{"formula": "the reaction Al(CH3)3Cl* + MoO2Cl* → Al(CH3)2Cl* + MoO2(CH3)Cl* on Mo(111)", "xc": "RPBE//rev-vdW-DF2", "remark": "close to its periodic image, so may depend on the cell's size; the barrier may be far too high, as the path may not begin at the reactant's lowest pose; only an estimate, as no saddle converged; further bonds break past the saddle", "reaction barrier referenced to the separately adsorbed reactants [eV]": 1.07}
{"formula": "a 4-atom Ag cluster on bare cubic TaN(100), distorted", "case": "unreacted with the surface", "xc": "RPBE", "remark": "the same calculation in r2SCAN+rVV10 missed its lab check; a soft, vacancy-free slab, unlike the real crystal", "energy of the heaped or upright form less the flat-lying form [eV]": 0.26}
{"formula": "amorphous Si3N4", "case": "one N2 molecule", "xc": "PBE0-D3(BJ) on r2SCAN+rVV10 geometries", "remark": "not checked against measurements; a learned potential made the glass; for the intact gas, which may also react with the glass", "median over 5 cells of the minimum solution energy (relative to the free gas, negative if bound) [eV]": 1.11}
{"formula": "otherwise hydrogen-terminated Si(001) 2x1 surface", "case": "reaction SiCl3* + H* → SiCl2* + HCl(g) (elimination from an adsorbed fragment; the group's Cl leaves with the other site's H, and its Si atom bonds to that site) at the two atoms of one dimer (Ge-SiCl3 and Ge-H), 2.36 nm² surface cell", "xc": "r2SCAN+rVV10", "zero-point energy correction to the activation energy [eV]": -0.06, "ZPE correction to the reaction energy, with separated products as the final state [eV]": -0.06}
{"formula": "a-Ga-Zn-O (cation ratio Ga:Zn = 1:1)", "case": "O atom (neighbours Ga at 1.84 Å (which has 4 O), Zn at 1.90 Å (3 O), Zn at 1.93 Å (4 O); 2.9 Å from the defect) at an O vacancy (charge +1; the missing O was bonded to 1 Ga and 2 Zn; nearest metals Ga at 1.6 Å, Zn at 1.9 Å, Zn at 1.9 Å, Zn at 3.4 Å and Zn at 3.5 Å)", "xc": "DFT (r2SCAN)", "remark": "a learned potential made the glass; this form is never the stable one in HSE06", "site-projected s spin magnetisation (PAW sphere) [electrons]": 0.005, "p-orbital spin population in the atom's PAW sphere [electrons]": 0.030}
{"formula": "the gas-phase dissociative ionization e⁻ + CF3CH2CHF2 → CHF2CHCF3 + H⁺ + 2 e⁻", "case": "parent molecule: 1,1,1,3,3-pentafluoropropane", "xc": "ωB97M-V//ωB97X-D3(BJ)", "0 K thermochemical threshold energy [eV]": 17.89}
{"formula": "PCH3 adsorbed on Al-terminated theta-CuAl2(001)", "xc": "RPBE//rev-vdW-DF2", "remark": "the same calculation in rev-vdW-DF2 missed its lab check", "formation energy w.r.t. CH4(g) + PH3(g) + H2(g) [eV]": -0.38}
{"formula": "Si vacancy near the SiO2/4H-SiC interface, with SiO2 on both polar faces", "case": "SiO2 on Si-face 4H-SiC(0001), interface 1, 5.8 Å deep in the 4H-SiC, site with 4 C neighbours", "xc": "TASK", "remark": "one site in one model; the same calculation in HSE06 missed its lab check", "E_t − E_v (-2/-3), 4H-SiC [eV]": 2.51}
{"formula": "low-density amorphous InGaZnO4 (5.24 g/cm³)", "case": "O atom (bonded to 2 In and 1 Zn at 1.86 to 2.09 Å), pristine, quenched model 4", "xc": "DFT (r2SCAN)", "remark": "such values missed their lab check; a learned potential made the glass", "¹⁷O quadrupolar coupling constant C_Q [MHz]": -4.99, "EFG asymmetry parameter η": 0.82}
{"formula": "tetragonal (P42/nmc) ZrO2 with Mg on 3.12% of the cation sites and compensating vacancies on 1.56% of the O sites", "case": "clamped to the polar phase's (001) plane at -3% biaxial strain, in its own lowest orientation, one quasi-random Zr31MgO63 cell", "xc": "DFT-PBEsol", "remark": "the same calculation in r2SCAN+rVV10 missed its lab check", "total energy difference with respect to the Pca2_1 ferroelectric film [meV per formula unit]": -19.5}
{"formula": "gas-phase dissociative ionization e⁻ + Mn(MeCp)(CO)2 → Mn(CO)2 + MeCp⁺ + 2 e⁻", "xc": "B2GP-PLYP-D3(BJ)//ωB97X-D3(BJ)", "remark": "not checked against measurements; a ground state's spin is unsure; spin-contaminated", "0 K thermochemical threshold energy [eV]": 11.68}
{"formula": "an adlayer of EtCp on Ir(111)", "case": "1.61 nm² cell", "xc": "r2SCAN+rVV10//rev-vdW-DF2", "remark": "not checked against measurements", "mean reaction energy per adsorbate for forming the adlayer from CH4(g) and H2(g), at 0.6 nm⁻² [eV]": 5.09, "mean reaction energy per adsorbate for forming the adlayer from CH4(g) and H2(g), at 1.2 nm⁻² [eV]": 5.21, "mean reaction energy per adsorbate for forming the adlayer from CH4(g) and H2(g), at 1.9 nm⁻² [eV]": 5.32, "mean reaction energy per adsorbate for forming the adlayer from CH4(g) and H2(g), at 2.5 nm⁻² [eV]": 5.42, "mean reaction energy per adsorbate for forming the adlayer from CH4(g) and H2(g), at 3.1 nm⁻² [eV]": 6.09}
{"formula": "Pd-In compound Pd5In3", "sg": "Pbam", "case": "r2SCAN-optimized geometry with lattice parameters c < a < b", "xc": "HSE06 + Boltzmann transport with a constant mean free path", "remark": "the same calculation in r2SCAN missed its lab check; the mean Hall coefficient's sign depends on the scattering that is assumed", "weak-field ordinary Hall coefficient at 295 K with the magnetic field along the a axis [×10⁻¹⁰ m³/C]": -1.70, "ordinary Hall coefficient R_0 at 295 K in a weak field parallel to b (negative for electron-like carriers) [×10⁻¹⁰ m³/C]": -3.79, "R_H (ordinary, B → 0, B ∥ c, T = 295 K, negative if electron-like) [×10⁻¹⁰ m³/C]": -0.321, "directionally averaged low-field Hall coefficient R_0 at T = 295 K [×10⁻¹⁰ m³/C]": -1.94}
{"formula": "amorphous indium gallium zinc oxide with an atomic ratio of In:Ga:Zn = 3:1:2", "case": "Ga atom (bonded to 4 O at 1.82 to 1.87 Å) (the lower in coupling of 2 such), pristine, quenched model 1", "xc": "r2SCAN with semicore states", "remark": "such values missed their lab check; a learned potential made the glass", "⁷¹Ga C_Q [MHz]": 11.3}
{"formula": "gaseous OsBr3⁺", "case": "triplet, cation of: osmium tribromide", "xc": "B2GP-PLYP-D3(BJ)//ωB97X-D3(BJ)", "quintet–triplet electronic energy gap (E_Q − E_T) [eV]": 0.51}
{"formula": "4H-CSi", "case": "F at the C position complexed with a vacancy on the Si sublattice (FC–VSi), 4H polytype, charge 0, spin 1/2, on the hexagonal site of C and the quasi-cubic site of Si, about C1 symmetry, nucleus: Si with 4 C at 1.83 to 1.90 Å, 1.83 Å from the atom with the most spin, the 2nd highest in isotropic coupling's size of 3 such", "xc": "PBEsol on HSE06 geometries", "spin density integrated over the atom's Voronoi cell [electrons]": 0.007}
{"formula": "Co", "sg": "P6_3/mmc", "case": "(0001) cleavage through a layer of substitutional Ag on Co sites, 4.78 Ag atoms/nm² (1 per 4 primitive surface cells), charge-neutral supercell, cleaved between atomic layers 1.98 Å apart", "xc": "r2SCAN+rVV10 on rescaled PBEsol geometries", "remark": "the same calculation in PBEsol missed its lab check", "change in relaxed cleavage energy per silver atom (energy of segregation from the crystal to the cleaved surface, negative means embrittlement) [eV]": -1.31, "relative shift of the relaxed separation work from the pure-crystal value [%]": -19.6}
{"formula": "amorphous SiO2 with one OH group to six Si (modelled as Si36O75H6)", "case": "reaction Si-O + HF → Si-F + H-O of one molecule with one Si-O bond, at one 1.62 Å bond picked as typical, with the attacked Si bonded to 4 O, and the leaving O to 2 Si at an angle of 142° to the bond", "xc": "r2SCAN on r2SCAN+rVV10 geometries", "remark": "the same calculation in r2SCAN+rVV10 missed its lab check on reaction energies; the glass is a bond-switching model", "net reaction energy E_rxn (reference: molecule in vacuum and empty glass matrix, negative values favorable) [eV]": -0.05}
{"formula": "amorphous Al2O3 surface bearing 7.2 OH groups per nm²", "case": "trimethylaluminium adsorbed, at a gas pressure of 10 Pa, in a 1.11 nm² simulation cell", "xc": "transition-state theory on r2SCAN+rVV10", "remark": "not checked against measurements; includes a surface proton's move; one patch of a glass that a learned potential made; the slab has a lower form", "common logarithm of the fraction of sites occupied by the intact molecule at equilibrium at 250 °C, disregarding reactions": 0.0}
{"formula": "a-Al2O3/a-In3GaZn2O8 stack", "case": "added F atom (bonded to 3 In at 2.20 to 2.27 Å; 6.8 Å into the amorphous In3GaZn2O8 from the interface) at an O vacancy with added 2 F (charge 0; 6.6 Å into the amorphous In3GaZn2O8 from the interface) in a stack", "xc": "r2SCAN ΔSCF on HSE06 geometries", "remark": "atoms' shifts narrowly missed their lab check; one small model of the interface; includes a wider rearrangement of the stack", "F 1s core-electron binding energy (CEBE) relative to E_v of amorphous In3GaZn2O8, after one-point calibration to experiment [eV]": 683.23}
{"formula": "Pca2₁ HfO2", "case": "+2% biaxial strain in the (111) plane of the film", "xc": "r2SCAN+rVV10", "mean Born dynamical charge of Hf [e]": 5.20, "mean Born dynamical charge of O [e]": -2.60}
{"formula": "Ni-Al compound NiAl", "sg": "Pm-3m", "case": "freestanding 0.74 nm thick membrane with (111) surface orientation, made, 9 atomic layers, Al-terminated on both sides, ordered H adlayer of 7.1 atoms/nm² on the top surface", "xc": "DFT (r2SCAN)", "DOS at E_F per conductor atom [states/(eV atom)]": 0.345}
{"formula": "post-reaction complex in the gas-phase reaction of CH3CH2SH with SiF(OSiH3)3 to give HF and Si(OSiH3)3(SCH2CH3)", "case": "singlet; second reactant: a molecular model of a fluoride; surface modeled: silica", "xc": "ωB97X-D3(BJ)", "Si–S distance (bond formed in the reaction) [Å]": 2.13, "Mayer bond order of the new Si–S bond made by the reaction": 1.07}
{"formula": "gaseous GaH3(thf)", "case": "name: trihydrido(tetrahydrofuran)gallium", "xc": "ωB97M-V//ωB97X-D3(BJ)", "remark": "not checked against measurements; the ion is at best metastable; a dipole-bound anion wouldn't show in this basis", "adiabatic electron affinity for forming the anion as weakly bound fragments [eV]": -0.16}
{"formula": "stepped Si(001)-2x1:H surface, SB steps, no rebonding at the edge", "case": "reaction Si3H8(g) + H* → SiH3* + Si2H6(g) (exchange with a surface group; the molecule's Si atom gives one of its own H atoms to the leaving group, and takes the surface's) at a surface Si atom at a step's edge, 4.73 nm² surface cell", "xc": "ωB97M-V//r2SCAN+rVV10", "remark": "not checked against measurements", "ΔE_ads before reaction (negative if bound) [eV]": -0.49, "ΔE_rxn from the separated reactants to the separated products [eV]": -0.15, "reaction energy to the adsorbed product state, referenced to the separated reactants, before desorption [eV]": -0.49, "desorption energy of the gas-phase product [eV]": 0.35}
{"formula": "gaseous SiFI2", "case": "name: fluorodiiodosilyl radical", "xc": "ωB97X-D3(BJ)", "Si–F separation [Å]": 1.600, "distance from central Si to ligand I [Å]": 2.414, "fluorine–silicon–iodine angle [degrees]": 108, "iodine–silicon–iodine angle [degrees]": 112}
{"formula": "O_i defect in amorphous In-Ga-Zn oxide, cation ratio In:Ga:Zn = 10:1:1", "case": "at a site where it rests at charge 0 as a peroxide ion, with O bonded to In at 2.23 Å, In at 2.25 Å, and O bonded to Zn at 1.97 Å, In at 2.26 Å, In at 2.41 Å, Fermi level at the conduction band minimum, against ½O2", "xc": "hybrid DFT (HSE06)", "remark": "a learned potential made the glass; not checked against measurements, and a related check on crystals missed; one site in one model", "defect formation energy E^f[X^q] for q = 0 [eV]": 0.94, "defect formation energy E^f[X^q] for q = -2 [eV]": 0.18}
{"formula": "clean W(110) surface", "case": "reaction Mo(NtBu)2(NMe2)2 → Mo(NtBu)2(NMe2)* + NMe2* (Mo(NtBu)2(NMe2)2 = bis(tert-butylimido)bis(dimethylamido)molybdenum) at a full inhibitor layer of acetylacetone (enol) (bound by Hacac → C5H7O2* + ½ H2; 2.7 per nm²), 1.48 nm² supercell", "xc": "r2SCAN+rVV10", "remark": "not checked against measurements; from a constrained structure, not a true saddle", "transition-state energy relative to the separated reactants [eV]": 3.39, "surface reaction barrier starting from the adsorbed state [eV]": 4.28, "shift of the transition-state energy by the inhibitor, inhibited less uninhibited surface, each at its best site [eV]": 8.83}
{"formula": "HfZrO4 (hafnium zirconium oxide)", "sg": "Pc", "case": "Si at the Hf position complexed with interstitial H (Si_Hf–H_i), polar orthorhombic phase, Hf and Zr in alternate (001) planes, charge -1, C1 symmetry, local vibrational mode: the 5th highest of 6, mainly a stretch of O-Si", "xc": "DFT (r2SCAN)", "remark": "its lab check passed, but had no case like this", "mode frequency (harmonic) [cm⁻¹]": 847, "harmonic frequency with the defect's ²⁸Si replaced by ³⁰Si [cm⁻¹]": 840, "harmonic frequency ω with an O atom 1.66 Å away from the defect's Si labeled as ¹⁸O instead of ¹⁶O [cm⁻¹]": 817}
{"formula": "Mo(HI)(NH)I2* on the Mo/N-terminated β-Mo2N(001) surface", "xc": "rev-vdW-DF2", "remark": "a bond is so stretched that an adsorbate may be little more than its pieces; the program warned about an electronic state; some starts fell apart, so it may be short-lived", "Mo-N bond length of the adsorbed species [Å]": 2.08, "N-H bond length of the adsorbed species [Å]": 1.02}
{"formula": "gas-phase dissociation GaCl2(NMe2)⁺ → GaCl2⁺ + NMe2", "xc": "ωB97M-V//ωB97X-D3(BJ)", "remark": "not checked against measurements", "D(0 K) [eV]": 2.90}
{"formula": "α-cristobalite SiO2(101) slab with single (Q3) silanols at a coverage of 4.9 nm⁻²", "case": "surface O atom (bonded to H and Si, and to Al of the adsorbate; 0.1 Å above the adsorbate-free surface's top heavy atom) beside intact adsorbed Al(NMe2)3, at a coverage of 0.61/nm²", "xc": "r2SCAN on r2SCAN+rVV10 geometries", "remark": "at best metastable, as a reacted form is lower", "Bader charge on O in the ground state [e]": -1.51, "Bader charge on core-ionised O, counting the hole's positive charge [e]": -0.92}